Simulation summary

compound  symmetry  theory  remark  result  experiment
YSiTe3  P-31m  r²SCAN+rVV10  -  phonon cut-off frequency ν_max 507 cm-1; average phonon frequency 152 cm-1; Debye temperature Θ_D based on the mean phonon frequency ⟨ω⟩ 292 K; maximum phonon gap width Δω_max 140 cm-1; phonon zero-point energy E_ZP 28.3 meV per atom; heat capacity per unit mass at constant volume and 298 K 0.234 kJ/(kg K)  -
orthorhombic CaNaAsO4  Pnma, no. 62  r2SCAN meta-GGA  -  phonon cut-off frequency ν_max 899 cm-1; maximum longitudinal phonon frequency at the Gamma point 899 cm-1; average phonon frequency 361 cm-1; Debye temperature Θ_D based on the mean phonon frequency ⟨ω⟩ 693 K; maximum phonon gap width Δω_max 257 cm-1; phonon zero-point energy E_ZP 67.2 meV per atom  -
Ca4P2Te  Fd-3m  r²SCAN+rVV10  -  phonon cut-off frequency ν_max 327 cm-1; maximum longitudinal phonon frequency at the Gamma point 327 cm-1; average phonon frequency 175 cm-1; Debye temperature Θ_D based on the mean phonon frequency ⟨ω⟩ 336 K; maximum phonon gap width Δω_max 18 cm-1; phonon zero-point energy E_ZP 32.6 meV per atom  -
orthorhombic MgSrBaSbAs  Cmc2_1, no. 36  r²SCAN+rVV10  -  phonon cut-off frequency ν_max 261 cm-1; maximum longitudinal phonon frequency at the Gamma point 261 cm-1; average phonon frequency 126 cm-1; Debye temperature Θ_D based on the mean phonon frequency ⟨ω⟩ 241 K; maximum phonon gap width Δω_max 20 cm-1; phonon zero-point energy E_ZP 23.4 meV per atom  -
rutile magnesium difluoride  -  r2SCAN meta-GGA  -  phonon cut-off frequency ν_max 623 cm-1; maximum longitudinal phonon frequency at the Gamma point 623 cm-1; average phonon frequency 327 cm-1; Debye temperature Θ_D based on the mean phonon frequency ⟨ω⟩ 626 K; maximum phonon gap width Δω_max 0 cm-1; phonon zero-point energy E_ZP 60.7 meV per atom  Debye temperature = 535 K (tetragonal, single crystal)
BaCaTe4  P4/nbm  r²SCAN+rVV10  -  phonon cut-off frequency ν_max 205 cm-1; maximum longitudinal phonon frequency at the Gamma point 205 cm-1; average phonon frequency 99 cm-1; Debye temperature Θ_D based on the mean phonon frequency ⟨ω⟩ 190 K; maximum phonon gap width Δω_max 10 cm-1; phonon zero-point energy E_ZP 18.5 meV per atom  -
monoclinic C4H8CuN2O6  P2_1/c, no. 14  r²SCAN+rVV10  -  phonon cut-off frequency ν_max 3471 cm-1; maximum longitudinal phonon frequency at the Gamma point 3471 cm-1; average phonon frequency 1018 cm-1; Debye temperature Θ_D based on the mean phonon frequency ⟨ω⟩ 1953 K; maximum phonon gap width Δω_max 1236 cm-1; phonon zero-point energy E_ZP 189.3 meV per atom  -
α-gallium sesquioxide  R-3c, no. 167  r2SCAN meta-GGA  -  phonon cut-off frequency ν_max 708 cm-1; maximum longitudinal phonon frequency at the Gamma point 705 cm-1; average phonon frequency 388 cm-1; Debye temperature Θ_D based on the mean phonon frequency ⟨ω⟩ 744 K; maximum phonon gap width Δω_max 0 cm-1; phonon zero-point energy E_ZP 72.1 meV per atom  Ga2O3 (C2/m): Debye temperature = 738 K
hexagonal Gd3RbF10  P6_3mc, no. 186  r2SCAN meta-GGA  -  phonon cut-off frequency ν_max 524 cm-1; average phonon frequency 230 cm-1; Debye temperature Θ_D based on the mean phonon frequency ⟨ω⟩ 441 K; maximum phonon gap width Δω_max 22 cm-1; phonon zero-point energy E_ZP 42.8 meV per atom; heat capacity per unit mass at constant volume and 298 K 0.414 kJ/(kg K)  -
cubic Al3Fe2Si  Fd-3m, no. 227  r2SCAN meta-GGA  -  phonon cut-off frequency ν_max 416 cm-1; average phonon frequency 266 cm-1; Debye temperature Θ_D based on the mean phonon frequency ⟨ω⟩ 510 K; maximum phonon gap width Δω_max 9 cm-1; phonon zero-point energy E_ZP 49.4 meV per atom; heat capacity per unit mass at constant volume and 298 K 0.588 kJ/(kg K)  -
tetragonal Fe2MgSr4O6S2  P-4m2, no. 115  r2SCAN meta-GGA  -  phonon cut-off frequency ν_max 668 cm-1; maximum longitudinal phonon frequency at the Gamma point 667 cm-1; average phonon frequency 266 cm-1; Debye temperature Θ_D based on the mean phonon frequency ⟨ω⟩ 510 K; maximum phonon gap width Δω_max 7 cm-1; phonon zero-point energy E_ZP 49.4 meV per atom  -
orthorhombic rubidium metaarsenite  Pbcm, no. 57  r2SCAN meta-GGA  -  phonon cut-off frequency ν_max 856 cm-1; maximum longitudinal phonon frequency at the Gamma point 856 cm-1; average phonon frequency 275 cm-1; Debye temperature Θ_D based on the mean phonon frequency ⟨ω⟩ 527 K; maximum phonon gap width Δω_max 127 cm-1; phonon zero-point energy E_ZP 51.1 meV per atom  -
rhombohedral Mn2MgF6  R-3, no. 148  r²SCAN+U  -  phonon cut-off frequency ν_max 577 cm-1; maximum longitudinal phonon frequency at the Gamma point 577 cm-1; average phonon frequency 268 cm-1; Debye temperature Θ_D based on the mean phonon frequency ⟨ω⟩ 515 K; maximum phonon gap width Δω_max 0 cm-1; phonon zero-point energy E_ZP 49.9 meV per atom  -
tetragonal MnCu2SbS4  I-42m, no. 121  r2SCAN meta-GGA  has imaginary modes; may be too low, without LO-TO splitting  phonon cut-off frequency ν_max 313 cm-1  -
Ba4Ir2O9  P-3m1  r2SCAN meta-GGA  may be too low, without LO-TO splitting  phonon cut-off frequency ν_max 755 cm-1  -
InSb4F13  I-4  r2SCAN meta-GGA  -  phonon cut-off frequency ν_max 582 cm-1; maximum longitudinal phonon frequency at the Gamma point 582 cm-1  -
Na3RhH6  Pnma  r2SCAN meta-GGA  -  phonon cut-off frequency ν_max 2007 cm-1; average phonon frequency 695 cm-1; Debye temperature Θ_D based on the mean phonon frequency ⟨ω⟩ 1334 K; maximum phonon gap width Δω_max 504 cm-1; phonon zero-point energy E_ZP 129.3 meV per atom; heat capacity per unit mass at constant volume and 298 K 0.779 kJ/(kg K)  -
2H-AlAuO2  -  r2SCAN meta-GGA  -  phonon cut-off frequency ν_max 816 cm-1; maximum longitudinal phonon frequency at the Gamma point 816 cm-1; average phonon frequency 382 cm-1; Debye temperature Θ_D based on the mean phonon frequency ⟨ω⟩ 732 K; maximum phonon gap width Δω_max 0 cm-1; phonon zero-point energy E_ZP 71.0 meV per atom  -
triclinic C10H6CoN6NaO8  P-1, no. 2  r²SCAN+rVV10  -  phonon cut-off frequency ν_max 3193 cm-1; maximum longitudinal phonon frequency at the Gamma point 3193 cm-1; average phonon frequency 881 cm-1; Debye temperature Θ_D based on the mean phonon frequency ⟨ω⟩ 1690 K; maximum phonon gap width Δω_max 1464 cm-1; phonon zero-point energy E_ZP 163.9 meV per atom  -
trigonal RhSrTeO6  P-31c, no. 163  r2SCAN meta-GGA  -  phonon cut-off frequency ν_max 700 cm-1; average phonon frequency 373 cm-1; Debye temperature Θ_D based on the mean phonon frequency ⟨ω⟩ 716 K; maximum phonon gap width Δω_max 97 cm-1; phonon zero-point energy E_ZP 69.4 meV per atom; heat capacity per unit mass at constant volume and 298 K 0.404 kJ/(kg K)  -
monoclinic RbC2O2  C2/m, no. 12  r2SCAN meta-GGA  -  phonon cut-off frequency ν_max 1799 cm-1; average phonon frequency 553 cm-1; Debye temperature Θ_D based on the mean phonon frequency ⟨ω⟩ 1060 K; maximum phonon gap width Δω_max 411 cm-1; phonon zero-point energy E_ZP 102.8 meV per atom; heat capacity per unit mass at constant volume and 298 K 0.560 kJ/(kg K)  -
TiAs2O7  C2/c  r2SCAN meta-GGA  -  phonon cut-off frequency ν_max 1020 cm-1; maximum longitudinal phonon frequency at the Gamma point 1013 cm-1; average phonon frequency 425 cm-1; Debye temperature Θ_D based on the mean phonon frequency ⟨ω⟩ 814 K; maximum phonon gap width Δω_max 139 cm-1; phonon zero-point energy E_ZP 79.0 meV per atom  -
rhombohedral AlMg3CaNa3F14  R-3m, no. 166  r2SCAN meta-GGA  -  phonon cut-off frequency ν_max 669 cm-1; maximum longitudinal phonon frequency at the Gamma point 669 cm-1; average phonon frequency 296 cm-1; Debye temperature Θ_D based on the mean phonon frequency ⟨ω⟩ 568 K; maximum phonon gap width Δω_max 27 cm-1; phonon zero-point energy E_ZP 55.1 meV per atom  -
orthorhombic GaCoCuO4  Imma, no. 74  r²SCAN+U  may be too low, without LO-TO splitting  phonon cut-off frequency ν_max 670 cm-1  -